Formula & Space group & Theory & Result \\
\hline
Sc4NiCu2Ga & R-3m & DFT (r2SCAN) & N_3d(E_F) of Sc in states/(eV·Sc atom) 0.82; N_3d(E_F) of Ni in states/(eV·Ni atom) 0.36; N_3d(E_F) of Cu in states/(eV·Cu atom) 0.13; N_4s(E_F) of Ga in states/(eV·Ga atom) 0.018; N_4p(E_F) of Ga in states/(eV·Ga atom) 0.43 \\
monoclinic Na₂CaZrO₄ & P2/m, no. 10 & DFT (r2SCAN) & main component V_zz of the EFG tensor at Ca 3.79 ×10²¹ V/m²; EFG asymmetry parameter η at the Ca site 0.53; magnitude of the Ca quadrupole coupling constant 3.74 MHz; highest pure quadrupole resonance frequency of calcium 0.778 MHz; main component V_zz of the EFG tensor at Zr -11.5 ×10²¹ V/m²; EFG asymmetry parameter η at the Zr site 0.84 \\
CoNiZnSn & F-43m & DFT (r2SCAN) & reflection dip wavelength λ_dip 620 nm; R at the reflectance dip 42 % \\
cubic Nb₆RhSb & Pm-3, no. 200 & DFT (r2SCAN) & Sb 5p PDOS per atom integrated over occupied states 3.3; occupied Sb 5p band center relative to the Fermi level -4.63 eV \\
monoclinic Ag₃SbBr₂F₆ & C2/m, no. 12 & DFT (r2SCAN) & average Ag Bader charge 0.62 e; average Sb Bader charge 3.38 e; average Br Bader charge -0.43 e; average F Bader charge -0.73 e \\
tetragonal TaPt₂Zn & P4/mmm, no. 123 & DFT (r2SCAN) & imaginary part of the interband dielectric function at 0.5 eV 22; imaginary part of the interband dielectric function at 0.75 eV 31; imaginary part of the interband dielectric function at 1 eV 33; imaginary part of the interband dielectric function at 1.25 eV 35; imaginary part of the interband dielectric function at 1.5 eV 30; imaginary part of the interband dielectric function at 2 eV 22 \\
2H-LiTaS₂ & - & DFT (r2SCAN) & Ta 5d PDOS per atom integrated over occupied states 4.0; S 3p PDOS per atom integrated over occupied states 4.7; VBM-referenced center of mass of the occupied S 3p partial DOS -5.00 eV \\
Ba3NiSb2O9 & P-3m1 & r2SCAN+U & Sb 5p PDOS per atom integrated over occupied states 1.1; VBM-referenced center of mass of the occupied Sb 5p partial DOS -4.62 eV; O 2p PDOS per atom integrated over occupied states 5.2; VBM-referenced center of mass of the occupied O 2p partial DOS -1.93 eV \\